Computed values

Si(100)-2×1 surface saturated with H–Si–Si–OH dimers, all oriented the same way within a row, surface Si atom (bonded to O and 2 Si, and to Cl of the adsorbate; 1.5 Å below the adsorbate-free surface's top heavy atom) beside reacted Cl2 (split into 2 × Cl (on Si)), coverage 0.85 per nm² by HSE06 ΔSCF on r²SCAN+rVV10 geometries (remark: other products may be lower) => core-level Si 2p3/2 binding energy (from the vacuum level of the adsorbate-free surface, calibrated to one measured line) 105.52 eV, core-level Si 2p3/2 binding-energy shift (relative to the substrate's own line) 1.84 eV
dried amorphous SiO2, with strained, exposed Si and 1.4 free OH per nm², surface Si atom (bonded to 4 O, and to F of the adsorbate; 1.5 Å below the adsorbate-free surface's top heavy atom) beside intact adsorbed XeF2, coverage 0.69 per nm² by PBEsol ΔSCF on r²SCAN+rVV10 geometries (remark: its lab check passed, but had no case like this; one small patch, and a learned potential made the glass; the surface is metastable, as it has a lower form; at best metastable, as a reacted form is lower) => core-level Si 2p3/2 binding energy (from the vacuum level of the adsorbate-free surface, calibrated to one measured line) 109.36 eV, core-level Si 2p3/2 binding-energy shift (relative to the substrate's own line) 0.79 eV
clean NiSi(010) surface (indexed in Pnma with b as the shortest axis), surface Si atom (bonded to 3 Ni, and to O and Ru of the adsorbate; 0.2 Å above the adsorbate-free surface's top heavy atom) beside reacted RuO4 (split into O3Ru (on Ni and Si) and O (on Si)), coverage 0.89 per nm² by RPBE ΔSCF on r²SCAN+rVV10 geometries (remark: its lab check passed, but had no case like this; the thin slab distorts; the surface is metastable, as it has a lower form; other products may be lower) => core-level Si 2p3/2 binding energy (from the Fermi level, calibrated to one measured line) 100.14 eV, core-level Si 2p3/2 binding-energy shift (relative to the substrate's own line) 0.46 eV
pristine CoSi2(111) terminated by a complete Si–Co–Si triple layer, Si atom (in Cl5Si2; bonded to 3 Cl and Si) of reacted Si2Cl6 (split into Cl5Si2 (on Co) and Cl (on Co and Si)), coverage 0.91 per nm² by r²SCAN ΔSCF on r²SCAN+rVV10 geometries (remark: its lab check passed, but had no case like this; other products may be lower) => core-level Si 2p3/2 binding energy (from the Fermi level, calibrated to one measured line) 101.66 eV, core-level Si 2p3/2 binding-energy shift (relative to the substrate's own line) 2.27 eV, initial-state part of the Si 2p3/2 shift (relative to the substrate's own line) 1.14 eV, final-state (screening) part of the Si 2p3/2 shift (relative to the substrate's own line) 1.13 eV
clean C54 TiSi2(001) surface, surface Si atom (bonded to Si and 4 Ti, and to W of the adsorbate; 0.1 Å below the adsorbate-free surface's top heavy atom; one of 2 alike) beside reacted WF6 (split into F4W (on Si and Ti), F (on Si and Ti) and F (on Ti)), coverage 0.64 per nm² by RPBE ΔSCF on r²SCAN+rVV10 geometries (remark: its lab check passed, but had no case like this; the thin slab distorts; the surface is metastable, as it has a lower form; other products may be lower) => core-level Si 2p3/2 binding energy (from the Fermi level, calibrated to one measured line) 99.05 eV, core-level Si 2p3/2 binding-energy shift (relative to the substrate's own line) -0.03 eV
bare β-Si3N4(0001), surface Si atom (bonded to 3 N, and to O of the adsorbate; 0.2 Å below the adsorbate-free surface's top heavy atom) beside reacted O3 (split into O (on Si) and O2 (on N and Si)), coverage 0.67 per nm² by PBEsol ΔSCF on r²SCAN+rVV10 geometries (remark: its lab check passed, but had no case like this; the surface is metastable, as it has a lower form; other products may be lower) => core-level Si 2p3/2 binding energy (from the vacuum level of the adsorbate-free surface, calibrated to one measured line) 106.36 eV, core-level Si 2p3/2 binding-energy shift (relative to the substrate's own line) -0.37 eV